DFT results

When TaRuP in Pnma is calculated with DFT (PBE), the heat of formation is -0.79 eV atom⁻¹.

When Li2BaOs2O7 in I4/mmm is calculated with DFT (r2SCAN), the heat of formation is -1.79 eV atom⁻¹.